Calculated properties

Calculations on the reaction SiCl2N(CH3)2* → N(CH3)2* + SiCl2* on Si-terminated tetragonal MoSi2(112) with rev-vdW-DF2 yield a N-Si distance in the transition state (breaking bond) of 2.61 Å, a magnitude of the transition state's imaginary frequency (rigid slab) of 48 cm-1, a net Bader charge on the adsorbate in the transition state of -0.75 e and a zero-point correction to the forward barrier of -0.05 eV.